crystal & symmetry & case & method & remark & result & experiment \\
\hline
Mg8In3 & C2/m & (100) surface, 9.6 Å film & LDA & doubtful & average DOS within approximately ±0.2 eV of the Fermi level 0.547 states/eV per atom & - \\
dilead molybdate (Pb$_{2}$MoO$_{5}$) & I4mm & - & BEEF-vdW & - & lowest photon energy hν with α ≥ 10 μm⁻¹ 2.437 eV; reflectance (589 nm) 22.00 %; refractive index n (λ = 589 nm) 2.767; 589 nm extinction coefficient 0.000; refractive index n (λ = 193 nm) 2.462; 193 nm extinction coefficient 1.409 & Pb2MoO5 (C2/m): refractive index 2.226 (mean index) \\
Ti$_{5}$GaSb$_{2}$ & I4/mcm & neutral missing Ga atom, 32-atom cell & HSE06 & - & average DOS within approximately ±0.4 eV of the Fermi level 0.620 states/eV per atom & - \\
B2 PdAl & Pm$\bar{3}$m & Pd-site Zr, 1 in 16 & r2SCAN+SOC & doubtful & substitutional energy 2.18 eV & - \\
Bi$_{2}$Sb$_{2}$S$_{3}$Se$_{3}$ & Pmc2$_{1}$ & - & rVV10 & - & calculated lowest direct band-gap energy E$_{dir}$ 0.925 eV & - \\
Nb3W2Mo & P4/mmm & - & PBEsol+DMFT & - & calculated energy gap 0.00 eV & - \\
Zr2Ni4GaSb & P-3m1 & (10-10) surface, 7.1 Å film & HSE03+SOC & doubtful: it includes the strain energy of another functional's geometry & E$_{surf}$ 2.20 J m⁻² & - \\
LaRu$_{2}$B$_{2}$(010) slab & Fddd & 9.1 Å film & r2SCAN+SOC & - & vacuum work function 3.92 eV & - \\
Co$_{2}$Ga$_{2}$Sn(0001) slab & P$\bar{3}$m1 & 9.7 Å film & r2SCAN+rVV10 & - & vacuum work function 4.88 eV & - \\
YHOSe(010) slab & P2$_{1}$/m & 5.9 Å film & HISS & - & calculated energy gap 3.61 eV & - \\
LiLa2FeO6 & R-3 & V substituting for Li, 1 in 4 & r2SCAN & not the ground state & unit cell dimension a 5.497 Å; length of lattice vector c 13.21 Å; average distance from the dopant site to its 6 nearest neighbors 1.870 Å; atomic volume change ΔΩ/Ω$_{0}$ 2.796 % & - \\
In$_{3}$Ga$_{3}$As$_{4}$Sb$_{2}$ & Pmm2 & Sb-site Si (next to 4 In), 1 in 4 & SevenNet-0 (machine-learned potential) & - & substitutional energy 0.66 eV & - \\
Sb$_{2}$Te$_{2}$O$_{7}$ & C2/m & - & PBEsol & - & mean atomic volume 15.6 Å³ per atom & - \\
CaY2Cu & P4/mmm & neutral Y interstitial, 32-atom cell, from the pure elements & SevenNet-l3i5 (machine-learned potential) & doubtful & formation energy 1.56 eV & - \\
LaIrZn(001) slab & Pnma & 12.3 Å film & r2SCAN+SOC & - & average DOS within approximately ±0.2 eV of the Fermi level 0.450 states/eV per atom & - \\
Rb$_{2}$ThSnS$_{4}$ & P2/m & neutral missing S atom (next to 1 Sn and 2 Th), 32-atom cell & r2SCAN & - & calculated highest occupied to lowest unoccupied eigenvalue gap 0.834 eV & - \\
ordered NbSe$_{0.75}$S$_{1.25}$ & Cm & - & r2SCAN+D3(BJ) & - & calculated energy gap 0.00 eV & - \\
TaFe4Al3 & P4/mmm & neutral Ta-on-Al antisite (next to 5 Al, 8 Fe and 1 Ta), 32-atom cell & r2SCAN & doubtful & largest atomic spin magnetic moment 2.069 μB & - \\
CaCuAl(100) slab & I4/mmm & 6.5 Å film & HSE06 & doubtful: it includes the strain energy of another functional's geometry & E$_{surf}$ 0.93 J m⁻² & - \\
PtCu2 & I41/amd & (001) surface, 11.1 Å film & MEAM (force field) & - & E$_{surf}$ 2.01 J m⁻² & - \\
silicon diselenide (SiSe$_{2}$) & P2$_{1}$/c & Se-site Bi (site 2 of 4), 1 in 16 & r2SCAN+D4 & - & net μ$_{spin}$ per cell 1 μB; largest atomic spin magnetic moment 0.323 μB & - \\
Au3Sb2 & R-3m & (11-20) surface, 5.9 Å film & vdW-DF3-opt1 & doubtful: it includes the strain energy of another functional's geometry & E$_{surf}$ 0.82 J m⁻² & - \\
La2Cu4Zn3Ga & P-4m2 & neutral Zn vacancy (4-fold site), 30-atom cell & LDA & - & average DOS within approximately ±0.4 eV of the Fermi level 0.654 states/eV per atom & - \\
ordered K$_{2.5}$Li$_{0.5}$Sb & R$\bar{3}$m & - & BEEF-vdW & - & c$_{44}$ 1.27 GPa; Poisson's ratio (Hill) 0.345 & - \\